Calculated properties

Formula	Case	Theory	Remark	Quadrupole coupling C_Q of ¹¹⁵In [MHz]
amorphous InGaO_x (In/Ga = 1/2)	In atom (bonded to 5 O at 2.09 to 2.21 Å), defect-free, quenched sample 5	LAK on r2SCAN geometries	such values missed their lab check, which had only other elements; a learned potential made the glass	332